| Formula | System | Functional | Hole effective mass (harmonic mean over directions) [mₑ] | E_strain [meV atom⁻¹] | Shear stress σs [GPa] |
|---|---|---|---|---|---|
| tetragonal GeO2 | [110]–[001] shear strain: +4.5% | LDA | 1.296 | 9.017 | 7.074 |